Simulation summary

With HSE06, we obtain for a Sn atom occupying an Al lattice site in AlGa$_3$P$_4$ (space group P$\bar{4}$3m, no. 215) (chemically ordered alloy) a d$_{NN}$(Sn–P) at q = +1 of 2.48 Å and an off-center displacement of Sn (charge state +1) of 0.00 Å.